Calculations on hexagonal Mg2CaTe3 (space group P6_3/mmc) with r2SCAN+rVV10 yield a formation energy from the elements of -1.29 eV atom⁻¹. With r2SCAN+rVV10, we obtain for hexagonal Cd10Ag11Rb3 (space group P-6) a formation energy from the elements of -0.03 eV atom⁻¹.